Calculated properties

## adsorbate-free Cu(111) paired with hydroxylated monoclinic-phase ZrO2(-111) bearing 4.5 bridging OH per square nanometre, initial uptake of HfCl4 after the inhibitor butylphosphonic acid (100 Pa; a layer with a one-molecule gap in each cell wherever it stays), precursor partial pressure 10 Pa
transition-state theory on r2SCAN+rVV10 (no better than guessing on published processes) results
remark: this method missed its lab check on sticking probabilities; first steps on ideal surfaces, not a film's selectivity; this approach missed its lab check on selectivity; uptake on Cu(111) is rough; uptake on ZrO2 is rough
log10 of the uptake rate on Cu(111) over that on ZrO2 (150 °C): -4.2
log10 of the uptake rate on Cu(111) over that on ZrO2 (250 °C): -3.5
log10 of the uptake rate on Cu(111) over that on ZrO2 (350 °C): -2.9